zirconium nitride (100) on a nickel ditelluride (0001) substrate; r2SCAN+rVV10; work of separation per unit area: 1.47 J/m^2; shortest distance across the interface: 2.99 Å; junction contact potential: -2.46 eV
manganese(II) fluoride (110) on a strontium cyanamide (011̄2) substrate; r2SCAN+rVV10; work of separation per unit area: 0.895 J/m^2; shortest distance across the interface: 2.14 Å; interface dipole barrier: 1.23 eV
dicalcium silicide (011) on a rubidium telluride (110) substrate; r2SCAN+rVV10; work of separation per unit area: 0.593 J/m^2; shortest distance across the interface: 3.00 Å; interface dipole barrier: 0.359 eV
tantalum diboride (101̄2) on a boron phosphide (110) substrate; r2SCAN+rVV10 (remark: this method failed a lab check: work of separation); work of separation per unit area: 2.51 J/m^2
phosphorus (010) on an orthorhombic cesium lead bromide (010) substrate; r2SCAN+rVV10; work of separation per unit area: 0.300 J/m^2; shortest distance across the interface: 3.35 Å; interface dipole barrier: -0.439 eV
indium (110) on a beryllium selenide (110) substrate, coincidence cell 2; r2SCAN+rVV10 (remark: this method failed a lab check: work of separation); work of separation per unit area: 0.335 J/m^2
barium fluoride (110) on a copper tantalum sulfide (110) substrate; r2SCAN+rVV10; work of separation per unit area: 0.605 J/m^2; shortest distance across the interface: 1.88 Å; interface dipole barrier: -1.20 eV
Fm-3m K2Se(111) on R-3m B6O(0001); r2SCAN+rVV10; work of separation per unit area: 0.753 J/m^2; shortest distance across the interface: 2.14 Å; interface dipole barrier: -4.24 eV
fcc cobalt (100) on a titanium dioxide (112) (I4₁/amd) substrate; r2SCAN+rVV10 (remark: this method failed a lab check: work of separation); work of separation per unit area: 1.23 J/m^2
Im-3m K(110) on Fd-3m YRh2(111), fit 4; r2SCAN+rVV10; work of separation per unit area: 1.01 J/m^2; shortest distance across the interface: 3.15 Å; junction contact potential: -0.968 eV
F-43m CdS(110) on Fd-3m Ge(110); r2SCAN+rVV10; work of separation per unit area: 1.61 J/m^2; shortest distance across the interface: 2.35 Å; interface dipole barrier: 0.0230 eV
LiZn (111) on a cubic zinc sulfide (110) substrate; r2SCAN+rVV10 (remark: this method failed a lab check: work of separation); work of separation per unit area: 0.946 J/m^2